First-principles data

At the LDA on r2SCAN+rVV10 geometries level, a freestanding (001)-oriented ZrO2 thin film 3 cation layers thick, cut from the ferroelectric orthorhombic Pca2_1 phase (polar along c, each face carrying 2 H2O per 27 Å² cell, with 1 H⁺ fewer on the positive face and 1 more on the negative face) (remark: not checked against measurements; sensitive to the arrangement of H) shows a vacuum level at the polarization's positive face minus that at its negative face of 0.31 eV.